| Crystal | Symmetry | Method | E_f [eV/atom] |
|---|---|---|---|
| Ga2 S4 Zn1 | P-42m | r2SCAN+rVV10 | -0.89 |
| Cr1 Na4 O5 | P-1 | r2SCAN+U | -1.80 |
| In1 Pd1 Y1 | P-62m | r2SCAN meta-GGA | -0.90 |
| Ge1 La2 S5 | P21/c | r2SCAN meta-GGA | -1.77 |
| Sr2PdO3 | Immm | r2SCAN meta-GGA | -2.29 |
| In2 S2 Te1 | I41md | HSEsol | -0.58 |
| Lu2MnCo2 | Immm | r2SCAN meta-GGA | -0.16 |
| K2BeSe2 | Ibam | r2SCAN+rVV10 | -1.24 |